Computed values

DFT (PBEsol) run on (Mg, O)-codoped rock-salt Al0.75Sc0.25N with 4.17% of the cations replaced by Mg and 4.17% of the anions by O, fully relaxed, single Al34Sc12Mg2N46O2 SQS (remark: the same calculation in r2SCAN+rVV10 missed its lab check) finished: energy relative to the wurtzite phase = 66.6 meV per formula unit
LAK + Landauer transport run on interstitial O at the Σ11 (113)[1-10] symmetric tilt grain boundary in L12 Al3Sc, solute coverage of 0.9 nm⁻² (remark: the same calculation in r2SCAN missed its lab check on pure metals' clean boundaries; may not be converged) finished: specific resistance added to the clean boundary's = -0.010 fΩ m², specific resistance = 1.77 fΩ m², mean electron reflection probability = 50.2 %, Landauer conductance per area = 0.2842 ×10¹⁵ S/m²
r2SCAN on HSE06 geometries run on beta-N4Si3 [P6_3/m, no. 176], platinum at the silicon position, charge -1, spin 1/2, about C1 symmetry, nucleus: Si with 4 N at 1.66 to 1.74 Å, 3.11 Å from the atom with the most spin finished: net spin on the atom (in its Voronoi cell) = 0.004 electrons
transition-state theory on optB88-vdW//r2SCAN+rVV10 run on OH-terminated amorphous HfO2 (6.7 OH nm⁻²), hexamethyldisilazane adsorbed, surface cell area 1.19 nm² (remark: not checked against measurements; one patch of a glass that a learned potential made) finished: Arrhenius activation energy of molecular desorption (250 °C) = 1.11 eV, log10 of the rate constant of molecular desorption in s⁻¹ (150 °C) = 5.7, log10 of the rate constant of molecular desorption in s⁻¹ (250 °C) = 8.3, log10 of the rate constant of molecular desorption in s⁻¹ (350 °C) = 10.0, log10 of the rate constant of molecular desorption in s⁻¹ (450 °C) = 11.2
r2SCAN+rVV10 run on initially clean amorphous Al2O3 after adsorption of 14.4 HCl/nm², 1.11 nm² supercell (remark: a rebuilt layer, which a real surface needn't reach; one patch of a glass that a learned potential made) finished: mean Bader charge before the modification (lifted surface O bonded to 1 H of the added atoms) = -1.72 e, mean Bader charge after the modification (lifted surface O bonded to 1 H of the added atoms) = -1.54 e, mean length of the intact back bonds to Al before the modification (lifted surface O bonded to 1 H of the added atoms) = 1.754 Å, mean length of the intact back bonds to Al after the modification (lifted surface O bonded to 1 H of the added atoms) = 1.824 Å
ωB97M-V//ωB97X-D3(BJ) run on gas-phase dissociative electron attachment e⁻ + YCl3(NCMe) → YCl3⁻ + MeCN, NCMe: acetonitrile (remark: not checked against measurements) finished: thermochemical threshold energy at 0 K = -0.11 eV
LAK on r2SCAN geometries run on amorphous In-Ga-Zn oxide (In:Ga:Zn = 2:1:2), O atom (bonded to 2 In and 2 Zn; 3.28 Å from the defect) at interstitial H (charge -1; as H on metal; nearest metals Ga at 1.7 Å, In at 1.9 Å, In at 3.0 Å, Ga at 3.0 Å and In at 3.2 Å) (remark: such values missed their lab check; a learned potential made the glass; usually not the lowest form at this charge) finished: quadrupole coupling C_Q of ¹⁷O = -1.69 MHz
LC-ωPBE-D3(BJ)/SMD//B3LYP-D4 run on aqueous cleavage of the Si-Si bond of SiH3-SiH3 (a cluster model of silicon) by two HF, 3 additional explicit water molecules, 1 M preassociated etchant, direct pathway without adduct formation (remark: this method missed its lab check) finished: Gibbs energy barrier at 25 °C (largest rise from the reactants or any minimum reached first) = 132.3 kJ/mol, log10 of the Eyring rate per bond in s⁻¹ (25 °C, 1 mol/L of preassociated etchant) = -10.4